Calculated properties

| formula | space group | system | method | remark | vibrational frequency below which modes carry 50% of the phonon heat flux [THz] | phonon mean free path at 50% cumulative thermal conductivity [nm] |
|---|---|---|---|---|---|---|
| ZnInGaO4 | R3m | Sr on Zn's site, ordered model, neutral, 1e20 defects/cm³, 300 K, relaxation-time approximation | r²SCAN + T-matrix and Boltzmann transport | this method missed its lab check; the real, disordered material conducts heat much less well | 1.6 | 93 |